Task: estimate the GLLB-SC result for Ga₂In₆Se₅S₃ in P3m1, trigonal.
Answer: hole mass (harmonic mean over directions) 0.280 m_e

Q: What does GLLB-SC give for NbInBa₄O₈ in C2/m, monoclinic (at 6 GPa)?
A: The hole mass (harmonic mean over directions) is 1.774 m_e.

Task: estimate the LDA result for ZnSc2SiO6 in I4/m (at 2 GPa) (remark: doubtful).
Answer: hole mass (harmonic mean over directions) 1.210 m_e

Q: What does LDA give for Ga₇P₆As in Imm2, orthorhombic (+2% uniaxial strain along [100], other dimensions held)?
A: The hole mass (harmonic mean over directions) is 0.159 m_e.

Task: estimate the rev-vdW-DF2 result for InScAsCl in R3m (at 8 GPa) (remark: doubtful).
Answer: hole mass (harmonic mean over directions) 0.683 m_e

Q: What does r2SCAN give for Al₂GaN₃ in C222, orthorhombic (+3% biaxial strain in the (100) plane)?
A: The hole mass (harmonic mean over directions) is 0.585 m_e, the energy relative to the unstrained cell is 16.24 meV/atom and the mean in-plane stress, positive in tension is 7.821 GPa.

Q: What does PBE give for YScInN3 in Cmcm?
A: The hole mass (harmonic mean over directions) is 0.400 m_e and the energy relative to the I4mm order is -2.667 meV/atom.

Q: What does PBE give for Pb₂ZrTiO₆ (PZT 50/50) in Pmm2, orthorhombic (remark: doubtful)?
A: The hole mass (harmonic mean over directions) is 0.525 m_e.

Q: What does PBEsol give for Mg4Ga2O7 in P63/mmc?
A: The hole mass (harmonic mean over directions) is 2.530 m_e.

Q: What does LDA give for Pb₃STe₂ in I4/mmm, tetragonal (+0.8% biaxial strain in the (001) plane) (remark: doubtful)?
A: The hole mass (harmonic mean over directions) is 0.123 m_e.

Q: What does SCAN give for CrAl3O6 in R3 (at 6 GPa) (remark: doubtful)?
A: The hole mass (harmonic mean over directions) is 4.870 m_e.

Task: estimate the LDA result for NbTaLi₂O₆ in R3, rhombohedral.
Answer: hole mass (harmonic mean over directions) 1.849 m_e

Task: estimate the LDA result for HgPNI₂ in Amm2, orthorhombic (at 4 GPa).
Answer: hole mass (harmonic mean over directions) 0.638 m_e

Q: What does TPSS give for InScN₂ in R3̄m, rhombohedral?
A: The hole mass (harmonic mean over directions) is 0.412 m_e.

Task: estimate the PBE result for MgCdZn2Te4 in Pm (-0.75% biaxial strain in the (001) plane).
Answer: hole mass (harmonic mean over directions) 0.229 m_e, energy relative to the unstrained cell 0.897 meV/atom and mean in-plane stress, positive in tension -0.523 GPa

Q: What does r2SCAN give for VTaS₅ in P2₁/m, monoclinic?
A: The hole mass (harmonic mean over directions) is 1.499 m_e.